{"formula": "Hf3ZrTi4As4", "sg": "Amm2", "xc": "DFT (LDA)", "remark": "doubtful: it includes the strain energy of another functional's geometry", "ΔE_mix vs. I4/mmm ZrTiAs and I4/mmm HfTiAs [meV/atom]": 0.810}